DFT results

According to PBEsol+D3(BJ), Ga1 In3 P4 (space group R3m) (-0.8% biaxial strain parallel to (0001)) has a cell volume per atom of 23.5 Å³ per atom.
At the PBE level, Hf3NbO8 (space group P-4m2) shows a cell volume per atom of 11.1 Å³ per atom.